[HSE06@PBE] tetragonal ZrO2, at 5 GPa: calculated band gap = 6.11 eV; vs experiment: ZrO2 (tetragonal, P42/nmc) at ambient pressure: band gap 5.8 eV